compound; system; functional; remark; energy relative to the monoclinic phase [meV per formula unit]
tetragonal P42/nmc ZrO2 with Ga and Nb substituting 12.5% and 12.5% of the cations, respectively; stress-free, one quasi-random Zr24Ga4Nb4O64 cell; r2SCAN; "the same calculation in r2SCAN+rVV10 missed its lab check; the tetragonal cell is distorted, and is tetragonal only on average"; 22.9
Ge-doped antipolar orthorhombic Pbca ZrO2 with 18.8% of the cation sites occupied by Ge; stress-free, one quasi-random Zr26Ge6O64 cell; HSE06 on r2SCAN+rVV10 geometries; "not checked against measurements; the monoclinic phase is strongly distorted"; 120.1
tetragonal (P42/nmc) ZrO2 with Si on 18.8% of the cation sites; stress-free, one quasi-random Zr26Si6O64 cell; r2SCAN+rVV10; "this method missed its lab check; the monoclinic phase is strongly distorted; a more distorted form of the stress-free monoclinic phase is lower; the tetragonal cell is distorted, and is tetragonal only on average"; -73.4
antipolar orthorhombic (Pbca) HfO2 with Si on 18.8% of the cation sites; stress-free, one quasi-random Hf26Si6O64 cell; r2SCAN; "not checked against measurements; the monoclinic phase is strongly distorted"; 103.3
non-polar orthorhombic (Pbcn) ZrO2 with Sn on 37.5% of the cation sites; stress-free, one quasi-random Zr20Sn12O64 cell; r2SCAN+rVV10; "not checked against measurements; the monoclinic phase is strongly distorted"; 9.3
Gd,Ce-codoped t-ZrO2 (P42/nmc) with 12.5% Gd and 6.25% Ce on the cation sublattice and 3.12% of O sites vacant for charge compensation; stress-free, one quasi-random Zr26Gd4Ce2O62 cell; r2SCAN+rVV10; this method missed its lab check; -48.8
tetragonal HfO2 in P42/nmc with Si on 12.5% of cation sites, dopants filling adjacent cation planes in sequence, normal to b of the polar phase; stress-free, Hf28Si4O64 cell; PBEsol; "the same calculation in r2SCAN+rVV10 missed its lab check; the monoclinic phase is strongly distorted"; 11.3
antipolar orthorhombic (Pbca) ZrO2 with Si on 12.5% of the cation sites; stress-free, one quasi-random Zr28Si4O64 cell; PBEsol; "not checked against measurements; the monoclinic phase is strongly distorted; a more distorted form of the stress-free monoclinic phase is lower"; 80.9
antipolar Pbca phase of ZrO2 with 12.5% of the cations replaced by Ge, layer by layer, in adjacent cation planes normal to the b axis of the ferroelectric phase; stress-free, Zr28Ge4O64 cell; r2SCAN; "not checked against measurements; the monoclinic phase is strongly distorted"; 95.6
antipolar orthorhombic (Pbca) Hf0.5Zr0.5O2 with Sn on 37.5% of the cation sites; stress-free, one quasi-random Sn12Hf10Zr10O64 cell; r2SCAN+rVV10; "not checked against measurements; the monoclinic phase is strongly distorted"; 46.8
antipolar orthorhombic (Pbca) ZrO2 with Ti on 37.5% of the cation sites; stress-free, one quasi-random Zr20Ti12O64 cell; LDA; not checked against measurements; 61.8
tetragonal (P42/nmc) ZrO2 with Si on 12.5% of the cation sites, the dopants occupying adjacent cation planes in turn, normal to the c axis of the polar phase; stress-free, Zr28Si4O64 cell; HSE06 on r2SCAN+rVV10 geometries; "the same calculation in r2SCAN+rVV10 missed its lab check; the monoclinic phase is strongly distorted"; -60.4